formula  space group  case  functional  remark  ω$_{max}$(Γ) [cm-1]
ordered Sc$_{0.5}$In$_{0.5}$N  P3m1  -  PET-OMat-S (machine-learned potential)  without LO-TO splitting  557
WTe2  -  sheet, +1.6% biaxial strain in its plane  Stillinger-Weber (force field)  without LO-TO splitting  264